First-principles data

| crystal | case | functional | remark | coverage-induced change in adsorption energy from the clean surface (positive if weaker) [eV] |
|---|---|---|---|---|
| atomic H on CO-precovered Ru(0001) (7.5 CO/nm²) | slab cell with a surface area of 1.59 nm² | RPBE//rev-vdW-DF2 | the same calculation in rev-vdW-DF2 missed its lab check on clean surfaces; the clean surface's cell may differ in width | 0.19 |
| HCO adsorbed on Mo(110) already carrying 1.7 (CH3)3CN adsorbates per square nanometre | slab cell with a surface area of 1.75 nm² | rev-vdW-DF2 | this method missed its lab check on clean surfaces; the clean surface's cell may differ in width | -0.08 |